First-principles data

Q: What does r2SCAN give for N on O's site next to interstitial H in monoclinic HfO2 (P21/c) (on the O site with 3 Hf neighbours at a mean 2.08 Å, net spin 0 μB at charge +2 and 1 μB at charge +1) (remark: one charge is never the lowest (negative U); one vibration describes it poorly; from an extrapolated curve; such values missed their lab check)?
A: The electron–phonon coupling strength (Huang–Rhys factor) in charge state +2, from the geometry of charge state +1 is 34 and the electron–phonon coupling strength (Huang–Rhys factor) in charge state +1, from the geometry of charge state +2 is 110.

Task: estimate the HSE06 result for a vacancy–Hf defect pair (Va(O)–Hf(Si)) in alpha-quartz silica (total magnetic moment 0 μB for q = +2 and 1 μB for q = +1, metastable configuration at q = +1) (remark: it has rearranged away from the named sites; one charge is never the lowest (negative U); an unsure charge correction; one vibration describes it poorly; such values missed their lab check).
Answer: electron–phonon coupling strength (Huang–Rhys factor) in charge state +2, from the geometry of charge state +1 57, ħω_eff, charge state q = +2, along the +2/+1 configuration coordinate 19 meV, electron–phonon coupling strength (Huang–Rhys factor) in charge state +1, from the geometry of charge state +2 100, ħω_eff, charge state q = +1, along the +2/+1 configuration coordinate 19 meV and full width at half maximum of the emission band at 0 K for hole capture at charge +1 0.48 eV